Calculated properties

| compound | symmetry | case | method | remark | result |
|---|---|---|---|---|---|
| scheelite-type NaO₄Re | - | hole transport | HSE06 + SOC | - | S (300 K, doping 1e+18 cm⁻³) 689 μV/K; S (300 K, doping 1e+19 cm⁻³) 492 μV/K; S (300 K, doping 1e+20 cm⁻³) 304 μV/K; S (300 K, doping 1e+21 cm⁻³) 161 μV/K |
| BaGa₂O₃S | Imm2 | hole transport | HSE06 + SOC | The holes are so heavy that they may hop rather than move in bands, which the calculation assumes | S (300 K, doping 1e+18 cm⁻³) 739 μV/K; S (300 K, doping 1e+19 cm⁻³) 541 μV/K; S (300 K, doping 1e+20 cm⁻³) 342 μV/K; S (300 K, doping 1e+21 cm⁻³) 138 μV/K |
| Ag₂Ga₂S₃Se | C2 | electrons in the conduction band | HSE06 + SOC | - | S (300 K, doping 1e+18 cm⁻³) -272 μV/K; S (300 K, doping 1e+19 cm⁻³) -106 μV/K; S (300 K, doping 1e+20 cm⁻³) -28 μV/K |
| Ba₃O₆W | P1̄ | hole transport | r2SCAN + SOC | - | S (300 K, doping 1e+18 cm⁻³) 720 μV/K; S (300 K, doping 1e+19 cm⁻³) 522 μV/K; S (300 K, doping 1e+20 cm⁻³) 324 μV/K; S (300 K, doping 1e+21 cm⁻³) 127 μV/K |
| BaMgO₈S₂ | R3̄ | hole transport | HSE06 + SOC | The holes are so heavy that they may hop rather than move in bands, which the calculation assumes | S (300 K, doping 1e+18 cm⁻³) 725 μV/K; S (300 K, doping 1e+19 cm⁻³) 527 μV/K; S (300 K, doping 1e+20 cm⁻³) 333 μV/K; S (300 K, doping 1e+21 cm⁻³) 156 μV/K |
| Cu₂MgS₂ | P3̄m1 | hole transport | HSE06 + SOC | - | S (300 K, doping 1e+18 cm⁻³) 582 μV/K; S (300 K, doping 1e+19 cm⁻³) 383 μV/K; S (300 K, doping 1e+20 cm⁻³) 188 μV/K; S (300 K, doping 1e+21 cm⁻³) 56 μV/K |
| B₆Ba₃Ge₂O₁₆ | P1̄ | hole transport | HSE06 + SOC | The holes are so heavy that they may hop rather than move in bands, which the calculation assumes | S (300 K, doping 1e+18 cm⁻³) 721 μV/K; S (300 K, doping 1e+19 cm⁻³) 523 μV/K; S (300 K, doping 1e+20 cm⁻³) 325 μV/K; S (300 K, doping 1e+21 cm⁻³) 132 μV/K |
| Ga₂SeSi | I4̄2d | electrons in the conduction band | r2SCAN + SOC | - | S (300 K, doping 1e+18 cm⁻³) -452 μV/K; S (300 K, doping 1e+19 cm⁻³) -262 μV/K; S (300 K, doping 1e+20 cm⁻³) -112 μV/K; S (300 K, doping 1e+21 cm⁻³) -45 μV/K |
| AgGeO₅Sb | C2/c | hole transport | HSE06 + SOC | The holes are so heavy that they may hop rather than move in bands, which the calculation assumes | S (300 K, doping 1e+18 cm⁻³) 729 μV/K; S (300 K, doping 1e+19 cm⁻³) 531 μV/K; S (300 K, doping 1e+20 cm⁻³) 336 μV/K; S (300 K, doping 1e+21 cm⁻³) 163 μV/K |
| MgO₅Sn₂ | Cmcm | hole transport | r2SCAN + SOC | - | S (300 K, doping 1e+18 cm⁻³) 702 μV/K; S (300 K, doping 1e+19 cm⁻³) 504 μV/K; S (300 K, doping 1e+20 cm⁻³) 307 μV/K; S (300 K, doping 1e+21 cm⁻³) 124 μV/K |
| As₂O₆Sr | P6₃/mcm | electrons in the conduction band | r2SCAN + SOC | - | S (300 K, doping 1e+18 cm⁻³) -400 μV/K; S (300 K, doping 1e+19 cm⁻³) -209 μV/K; S (300 K, doping 1e+20 cm⁻³) -68 μV/K |
| F₄GaH₇N₂ | C2/m | hole transport | HSE06 + SOC | - | S (300 K, doping 1e+18 cm⁻³) 756 μV/K; S (300 K, doping 1e+19 cm⁻³) 558 μV/K; S (300 K, doping 1e+20 cm⁻³) 359 μV/K; S (300 K, doping 1e+21 cm⁻³) 156 μV/K |